Computed values

Task: estimate the transition-state theory on HSE06-D3(BJ)//r²SCAN+rVV10 result for the reaction Ru(C5H5)* + H2 → RuH* + CpH on methylated amorphous SiO2 (a model of SiOCH), with 2.8 Si-CH3 and 1.4 OH per nm², carrying the product of O-H* + RuCp2 → O-Ru(C5H5)* + CpH (1.45 nm² slab cell, gas phase at 10 Pa) (remark: not checked against measurements; a lower path may exist; a spin crossing wasn't calculated; its electronic state is in doubt; one patch of a glass that a learned potential made; the slab may have a lower form; with estimated vibrations).
Answer: Arrhenius activation energy referenced to the adsorbed state at 250 °C 1.56 eV, log10 of the rate constant from the adsorbed state in s⁻¹ at 250 °C -1.9, decadic logarithm of the reverse reaction rate constant, k in s⁻¹, at 250 °C 3.1 and log10(r_fwd / s⁻¹) per site at 250 °C, reverse reaction neglected -8.1